Relaxed structures from a DFT study of Mn on Zr's site in ZrO2 (P21/c)

They can include metastable forms, forms that only their symmetry keeps from distorting, and reference structures, such as a clean host or a free molecule. Many lattices were held, and may come from another functional. Learned potentials proposed many of the starting structures, and made any amorphous part.

A supercell with the defect (1 Mn, 96 O and 47 Zr atoms, charge +2, net moment 3 μB), relaxed in HSE06:
144
Lattice="-4.2917 -10.4497 -5.2508 4.2917 -10.4497 5.2508 -11.1685 5.2249 5.2802" pbc="T T T"
Zr -3.354 -10.199 -3.683
O -4.94 -9.086 -2.774
O -4.504 -11.804 -2.461
O -4.501 -6.538 -2.478
O -2.577 -4.208 -1.863
O -2.615 -14.792 -1.828
O -7.758 -9.555 -1.849
O -2.61 -9.532 -1.815
Zr -6.059 -10.665 -1.508
Zr -6.086 -5.463 -1.5
Zr -3.8 -13.295 -1.067
Zr -8.971 -8.068 -1.087
Zr -3.817 -8.04 -1.085
O -2.099 -17.407 -0.791
O -7.253 -12.157 -0.789
O -2.096 -12.169 -0.779
O -12.398 -6.942 -0.77
O -7.266 -6.949 -0.77
O -2.124 -6.89 -0.774
O -5.374 -14.42 -0.104
O -0.211 -14.436 -0.119
O -10.539 -9.178 -0.105
O -5.372 -9.183 -0.125
O -0.241 -9.166 -0.124
O -10.546 -3.954 -0.104
O -5.37 -3.956 -0.129
O -0.256 -3.922 -0.136
O -4.926 -11.724 0.149
O -10.077 -6.496 0.145
O -4.942 -6.491 0.154
O -3.027 -3.468 0.728
O -3.039 -13.97 0.808
O -8.199 -8.757 0.795
O -3.045 -8.72 0.802
O -13.403 -3.48 0.826
O -8.197 -3.519 0.798
Zr -1.386 -18.048 1.125
Zr -6.494 -12.839 1.116
Zr -1.342 -12.835 1.102
Zr -11.633 -7.614 1.127
Zr -6.502 -7.618 1.13
Zr -1.342 -7.601 1.103
Zr -11.654 -2.379 1.12
Zr -6.501 -2.389 1.116
Zr -1.329 -2.453 1.2
Zr -4.264 -15.453 1.539
Zr 0.901 -15.458 1.524
Zr -9.397 -10.237 1.54
Zr -4.245 -10.225 1.535
Zr 0.881 -10.207 1.501
Zr -9.401 -5.001 1.543
Zr -4.24 -4.999 1.541
Zr 0.913 -5.012 1.528
Zr -4.247 0.214 1.526
O -2.518 -11.336 1.84
O -2.536 -6.109 1.847
O -7.687 -0.906 1.846
O -2.513 -0.912 1.778
O -2.549 -16.594 1.854
O -7.698 -11.363 1.857
O -12.832 -6.114 1.881
O -7.699 -6.137 1.869
O -5.818 -14.335 2.515
O -0.668 -14.329 2.52
O -10.969 -9.125 2.522
O -5.808 -9.106 2.516
O -0.608 -9.107 2.52
O -10.971 -3.876 2.522
O -5.805 -3.881 2.508
O -0.655 -3.892 2.525
O -5.805 1.338 2.515
O -5.348 -1.342 2.747
O -5.371 -17.017 2.76
O -10.526 -11.854 2.76
O -5.358 -11.793 2.768
O -0.18 -11.793 2.754
O -10.51 -6.575 2.776
O -5.359 -6.553 2.788
O -0.209 -6.568 2.755
O -10.529 -1.326 2.768
O -8.639 -14.756 3.403
O -3.488 -14.783 3.422
O -8.636 -9.553 3.434
O -3.472 -9.544 3.425
O 1.766 -9.546 3.387
O -8.635 -4.317 3.429
O -3.454 -4.295 3.394
O -8.621 0.889 3.429
Zr -6.921 -15.898 3.746
Zr -12.069 -10.686 3.746
Zr -6.936 -10.686 3.746
Zr -1.779 -10.668 3.737
Zr -1.775 -5.462 3.748
Zr -6.909 -0.22 3.735
Zr -12.068 -5.447 3.76
Zr -6.938 -5.443 3.754
Zr -12.081 -0.205 3.756
Zr 0.392 -13.306 4.123
Zr -9.798 2.38 4.144
Zr -9.851 -13.334 4.181
Zr -4.681 -13.287 4.164
Zr -9.824 -8.066 4.173
Zr -4.684 -8.066 4.17
Zr 0.487 -8.057 4.163
Zr -9.84 -2.826 4.157
Zr -4.675 -2.833 4.158
O 2.413 -11.909 4.415
O -8.145 -12.175 4.488
O -2.956 -12.169 4.47
O -8.132 -6.921 4.518
O -2.98 -6.928 4.486
O -8.129 -1.707 4.471
O -11.347 -14.743 5.013
O -6.253 -9.181 5.149
O -1.086 -9.191 5.136
O -6.239 -3.957 5.148
O -10.963 -11.786 5.413
O -5.8 -11.725 5.393
O -0.604 -11.734 5.364
O -10.935 -6.488 5.409
O -0.625 -6.518 5.381
O -10.948 -1.251 5.399
O -5.792 -1.268 5.377
O -5.798 -6.514 5.454
O -10.721 3.782 5.618
O 1.245 -8.747 6.028
O -9.08 -3.505 6.044
O -3.908 -3.53 6.04
O -3.905 -8.75 6.05
O -9.067 -8.719 6.073
O -9.094 1.741 6.067
Zr -7.379 -2.379 6.334
Zr -7.36 -7.629 6.392
Zr -2.203 -7.627 6.366
Zr -5.101 -10.236 6.783
Zr -5.094 -5.01 6.794
O -8.567 -11.331 7.124
O -3.429 -6.153 7.117
O -8.516 -6.053 7.146
O -8.553 -0.887 7.097
O -6.64 -9.076 7.767
O -6.793 -3.94 7.759
O -6.334 -6.474 8.183
Mn -7.806 -5.243 8.676
